When Fe$_\text{Zr}$ in c-zirconium(IV) nitride in I$\bar{4}$3d, cubic (1 out of 12) is calculated with r2SCAN+SOC (remark: doubtful: the moment doesn't fit the electron count, so bands are partly filled on this k-mesh), the net μ$_{spin}$ per cell is 4.136 μB, the maximum local spin moment is 3.356 μB and the largest absolute orbital contribution to an atom's magnetic moment is 0.013 μB.
When Cl$_\text{O}$ (site 2 of 4) in monoclinic TeSO$_4$ in Cc, monoclinic (1 out of 16) is calculated with r2SCAN, the net μ$_{spin}$ per cell is 1 μB and the maximum local spin moment is 0.184 μB.
When Ge$_\text{O}$ (site 1 of 3) in molybdite (molybdenum trioxide) (dopant: Ge, 4.17%) is calculated with optPBE-vdW (remark: doubtful), the net μ$_{spin}$ per cell is 0.154 μB and the maximum local spin moment is 0.046 μB.
When Pt$_\text{Ni}$ (next to 12 Ni) in cubic Ni$_7$Zn in Fm$\bar{3}$m, cubic (1 out of 28) is calculated with BEEF-vdW (remark: doubtful), the net μ$_{spin}$ per cell is 13.26 μB.
We ran PBEsol on Lu$_\text{Ca}$ in monoclinic calcium tungstate in C2/c, monoclinic (1 out of 4) (remark: doubtful: it relaxed to a cell whose proportions differ from the given one's by over 8%) and found that its net μ$_{spin}$ per cell is 1 μB and its maximum local spin moment is 0.168 μB.
When Fe$_\text{Sn}$ in Ruddlesden–Popper Ba$_3$Sn$_2$O$_7$ (1 out of 4) is calculated with LDA+U, the net μ$_{spin}$ per cell is 3.999 μB and the maximum local spin moment is 3.640 μB.
When Fe substituting for Cu in chalcopyrite CuInSe2 in I-42d (12.5% Fe) is calculated with r2SCAN, the net μ$_{spin}$ per cell is 3.074 μB and the maximum local spin moment is 2.906 μB.
We ran HSE06 on Fe$_\text{Pt}$ in fluorite-type platinum dialuminide (1 out of 16) (remark: doubtful) and found that its net μ$_{spin}$ per cell is 2.631 μB.